Calculated properties

SiMe2(NMe2)2 adsorbed on a free monolayer of h-BN, coverage 0.74 per nm², intact; r²SCAN+rVV10; shortest non-bonded adsorbate H to surface B distance 2.75 Å; largest change in Si-N bond length on adsorption 0.019 Å; largest change in C-H bond length on adsorption 0.012 Å